[GGA-PBEsol] tetragonal CrV2ZnN (space group P4/mmm), in the unit cell of CrFe2ZnN: mean distance to the nearest neighbour = 2.010 Å, mean distance from the V site to its 2 nearest neighbours = 1.850 Å
[r²SCAN] Hf2Zr6ON (space group Fm-3m), +1% uniaxial strain along [110], other dimensions held: mean distance to the nearest neighbour = 2.455 Å, shortest distance from N to its first shell of neighbours = 2.257 Å, longest distance from N to its first shell of neighbours = 2.268 Å
[HSE] monoclinic Cd2Zn4STe2Se3 (space group Cm), -3% (001) biaxial strain, out-of-plane dimension fixed: mean distance to the nearest neighbour = 2.450 Å, shortest distance from S to its first shell of neighbours = 2.301 Å, longest distance from S to its first shell of neighbours = 2.512 Å
[HSE] trigonal Rb3ClBr2 (space group P-3m1), in the unit cell of Cs3ClBr2: mean distance to the nearest neighbour = 3.608 Å, mean distance from the Rb site to its 6 nearest neighbours = 3.624 Å
[GGA-PBEsol] ZnCl2, nanosheet, +0.75% equibiaxial in-plane strain: mean distance to the nearest neighbour = 2.451 Å, height between the outermost atoms = 2.704 Å, shortest distance from Cl to its first shell of neighbours = 2.451 Å, longest distance from Cl to its first shell of neighbours = 2.451 Å
[GGA-PBEsol] orthorhombic CoPd5 (space group Cmmm), ↑↑↓ spin order: mean distance to the nearest neighbour = 2.668 Å
[r2SCAN+rVV10] monoclinic NiPS3 (space group C2/m), +3% axial strain along [100] at fixed cross-section: mean distance to the nearest neighbour = 2.120 Å, shortest distance from Ni to its first shell of neighbours = 2.447 Å, longest distance from Ni to its first shell of neighbours = 2.488 Å
[r²SCAN] monoclinic InAl4BAs6 (space group Cm), in the unit cell of InAl4BP6: mean distance to the nearest neighbour = 2.263 Å, mean distance from the As site to its first shell of neighbours = 2.333 Å
[GGA-PBEsol] tetragonal Y4Au3Sb (space group I4/mmm), in the unit cell of Ca4Au3Sb: mean distance to the nearest neighbour = 3.059 Å, mean distance from the Y site to its 14 nearest neighbours = 3.353 Å
[r²SCAN] cubic VRu3 (space group Pm-3m), in the unit cell of VCo3: mean distance to the nearest neighbour = 2.459 Å, mean distance from the Ru site to its 12 nearest neighbours = 2.459 Å
[r²SCAN] rhombohedral Y6IrO12 (space group R-3), +4.5% axial strain along [0001] at fixed cross-section: mean distance to the nearest neighbour = 2.117 Å, shortest distance from O to its first shell of neighbours = 1.970 Å, longest distance from O to its first shell of neighbours = 2.336 Å
[r²SCAN] hexagonal Ti5Pb3 (space group P63/mcm), in the unit cell of Ti5Sn3: mean distance to the nearest neighbour = 2.738 Å, mean distance from the Pb site to its 11 nearest neighbours = 2.928 Å
[GGA-PBEsol] monoclinic BaVO3 (space group P21/m), in the unit cell of SrVO3: mean distance to the nearest neighbour = 1.900 Å, mean distance from the Ba site to its 7 nearest neighbours = 2.607 Å
[GGA-PBEsol] hexagonal CrAu3 (space group P63/mmc), AFM ↑↓↑↓: mean distance to the nearest neighbour = 2.819 Å
[GGA-PBEsol] rhombohedral ZnNiO2 (space group R3m), AFM ↑↓↑↓: mean distance to the nearest neighbour = 1.939 Å
[r²SCAN] HfCu4Zn (space group F-43m), -1.5% uniaxial strain along [110], other dimensions held: mean distance to the nearest neighbour = 2.529 Å, shortest distance from Hf to its first shell of neighbours = 2.810 Å, longest distance from Hf to its first shell of neighbours = 2.959 Å